DFT results

At the GGA-PBEsol level, Rb₂CdSiTe₄ (space group I4̄2m) shows a formation energy of -0.58 eV/atom.
At the PET-MAD-S 1.6 (machine-learned potential) level, Pt3SSe2Te3 (space group P3m1) (remark: doubtful: it includes the strain energy of another functional's geometry) shows a formation energy of -0.41 eV/atom.
According to AM05, the Mg-Y-Ag compound MgY₂Ag (space group Amm2) (remark: doubtful: it includes the strain energy of another functional's geometry) has a formation energy of -0.10 eV/atom.
According to r²SCAN, the Ir-Ru compound IrRu₇ (space group Fm3̄m) has a formation energy of 0.07 eV/atom.
At the r²SCAN level, Ge3Si5 (space group Fmm2) shows a formation energy of 0.01 eV/atom.
According to PET-OMat-S (machine-learned potential), the Au-Cd compound Au₃Cd₄ (space group Immm) has a formation energy of -0.16 eV/atom.
At the SCAN+rVV10 level, Bi2In2Sb2S9 (space group C2/m) shows a formation energy of -0.46 eV/atom.
At the GGA-PBEsol level, B₃AlNAs₃ (space group P3m1) shows a formation energy of 0.28 eV/atom.
According to PET-OMat-S (machine-learned potential), WMo3 (space group P21/m) has a formation energy of 0.35 eV/atom.
At the r²SCAN level, the copper hafnium nitride CuHfN₂ (space group I4₁/amd) shows a formation energy of -0.94 eV/atom.
At the WC level, RbIF (space group I4/mmm) shows a formation energy of -2.13 eV/atom.
According to RPA@r2SCAN, W2Pt3 (space group I4/mmm) has a formation energy of -0.24 eV/atom.